At the PBE level, Mg4SSe2Te (space group Pm, monoclinic) shows a calculated minimum direct band gap of 1.831 eV.